Simulation summary

## Nb4GaC2 in P63/mmc
DFT-PBEsol results
computed band gap: 0.0 eV

## tellurium tetrafluoride in P212121
DFT-HSE06 results
computed band gap: 5.9 eV

## Sr23YZr4O32 in Cmmm
r2SCAN0 results
computed band gap: 0.0 eV

## β-zinc pyrovanadate
DFT-PBEsol results
computed band gap: 2.0 eV

## BaY2Si2O7F2 in P-1
DFT-HSE06 results
computed band gap: 6.9 eV

## PbBe15Te8S8 in C2
DD-r2SCANH with spin-orbit coupling results
computed band gap: 2.1 eV

## ordered Ba0.75Sr0.25O in Pm-3m
DFT-HSE06 results
computed band gap: 3.5 eV

## GaTeCl in Pnnm
DFT-HSE06 results
computed band gap: 3.0 eV

## HfSnO4 in Cmmm, start: r²SCAN
GW (G₀W₀@r2SCAN) results
computed band gap: 4.7 eV

## GdNi4B in P6/mmm
DFT-r2SCAN results
computed band gap: 0.0 eV

## ordered MgTe0.2Se0.8 in I-4m2
an optimally tuned hybrid with spin-orbit coupling results
computed band gap: 3.7 eV

## ordered YGa0.125Al0.875O3 in P-1
DFT-r2SCAN results
computed band gap: 6.3 eV

## ordered Ge0.125Si0.875 in I213
DFT-HSE06 results
computed band gap: 1.1 eV

## Zn3Te2Se in Imm2
DFT-HSE06 results
computed band gap: 2.1 eV

## maricite NaNiPO4 in Pnma
r2SCAN+U results
computed band gap: 3.8 eV

## Dy6TmS8 in Fm-3m
DFT-r2SCAN results
remark: 4f levels left out
computed band gap: 0.0 eV